Computed values

orthorhombic ordered HfGe0.5Si0.5O4 (space group No. 65) | MACE-MPA-0 (machine-learned potential) | formation energy -2.9 eV per atom
Sb2Se2Te, nanosheet, 180°-twisted bilayer, Se-on-Te stacking | r2SCAN+D3(BJ) | VBM depth below vacuum 5.4 eV
C15 HfNi2 | PBEsol (remark: doubtful: it includes the strain energy of another functional's geometry) | formation energy -0.5 eV per atom
CrPCl, nanosheet, parallel bilayer, P-on-Cl stacking | HSE06 | maximum site-projected spin moment 2.882 Bohr magnetons
tetragonal ordered Rb0.5K0.5Cl (space group No. 123), 3/3 superlattice | PBE | density ρ 2.719 g/cc | mean distance to the closest neighbouring atom 3.377 Å | unit cell dimension a 3.906 Å | lattice parameter c 23.48 Å | average nearest-neighbor distance around K (CN = 8) 3.352 Å | average nearest-neighbor distance around Rb (CN = 8) 3.418 Å [experiment: Rb0.5K0.5Cl (alloy, rock salt, Fm-3m): density 2.434 g/cm³ (300 K, X-ray density)]
tetragonal VWFe4Al2 (space group No. 123), 1/1 superlattice | PBE | total magnetic moment per atom 0.1 Bohr magnetons per atom
monoclinic ordered Sn0.25Ge0.75S0.5Se0.5 (space group No. 6) | r2SCAN+rVV10 | effective mass of electrons 0.23 mₑ
monoclinic Co2PdPtNi4 (space group No. 10), 1/1 superlattice | PET-OMat-S (machine-learned potential) | bulk modulus B_0 178 GPa
ScBiSe2Te, nanosheet | HSE06 (remark: doubtful) | VBM depth below vacuum 6.6 eV
YAgMg (space group P63/mmc) | PET-MAD-S 1.6 (machine-learned potential) | bulk modulus B_0 53 GPa
monoclinic CuAgPdSn (space group No. 6), 1/1 superlattice | r2SCAN | density of states within about 0.4 eV of the Fermi energy 0.330 states/eV per atom
monoclinic ordered Pb2CSi0.5Ge0.5 (space group No. 6), 1/1 superlattice | WC | density of states within about 0.4 eV of the Fermi energy 0.253 states/eV per atom
hexagonal ordered Sn0.5Si0.5C (space group No. 186) | GLLB-SC | theoretical E_gap 2.1 eV
tetragonal VNbO4 (space group No. 119) | PBE (remark: doubtful: it includes the strain energy of another functional's geometry) | formation energy -2.4 eV per atom
hexagonal LaYBr6 (space group No. 174) | MACE-MPA-0 (machine-learned potential) (remark: doubtful: it relaxed to a cell whose proportions differ from the given one's by over 8%) | V/N 33 Å^3/atom
BiInSeTe2, nanosheet, parallel bilayer, Te-on-Se stacking | PBE+D3(BJ) | interlayer binding energy E_b of the two sheets 0.410 J/m^2
Sn2S3Te (space group C2) | r2SCAN | average nearest-neighbor distance around Sn (CN = 4) 2.502 Å
cadmium dichloride, nanosheet, bilayer, 180° twist, Cl on top of Cl | r2SCAN+D3(BJ) | CBM depth below vacuum 3.8 eV
trigonal GaAlNAs (space group No. 156) | PBEsol | unit cell dimension a 3.566 Å | lattice parameter c 5.990 Å | density ρ 4.674 g/cc | mean distance to the closest neighbouring atom 2.060 Å | average nearest-neighbor distance around Ga (CN = 3) 2.125 Å
monoclinic ordered Hf0.5Zr0.5O2 (space group No. 7) | r2SCAN (remark: doubtful) | hole eff. mass (directional harmonic avg.) 2.381 mₑ
trigonal ordered CuIn0.5Ga0.5O2 (space group No. 164), 1/1 superlattice | MACE-MPA-0 (machine-learned potential) | Θ_D (elastic) 384.4 K
hexagonal ordered CsMg0.5Cd0.5Br3 (space group No. 187), 2/2 superlattice | PET-MAD-S 1.6+D3(BJ) (machine-learned potential) | formation energy -1.9 eV per atom
tetragonal TaCo2Al (space group No. 123) | PET-OMat-S (machine-learned potential) | V/N 13 Å^3/atom
rhombohedral MnFePtNi (space group No. 160) | PBEsol (remark: not the ground state) | formation energy 0.1 eV per atom